Formula & Symmetry & Theory & Remark & Mixing energy relative to Mg₃Bi₂ and Mg₃As₂ in the P-3m1 structure [meV/atom] \\
\hline
AsBiMg₃ & C2/m, #12 & DFT (LDA) & doubtful: it includes the strain energy of another functional's geometry & 38.48 \\